Simulation summary

Q: What does HSE06 (relaxed in HSE06) give for H at an interstitial site in amorphous In-Ge oxide (In:Ge = 5:1 at. ratio) (mean over sites) (remark: a learned potential made the glass; not checked against measurements; some of its traps are shallow in r2SCAN, and may ionise in a larger cell)?
A: The energy as a hydroxyl beside two trapped electrons less that as a hydride (charge -1) is -0.70 eV.

Task: estimate the HSE06-D3//r²SCAN+rVV10 result for O₃ adsorbate on zinc-blende ZnS(110) carrying one H₂S per outermost Zn, a third of them dissociated (SH + H) (coverage 0.82 per nm², intact) (remark: not checked against measurements; at best metastable, as a reacted form is lower in r2SCAN+rVV10).
Answer: adsorption energy (negative if bound) -0.19 eV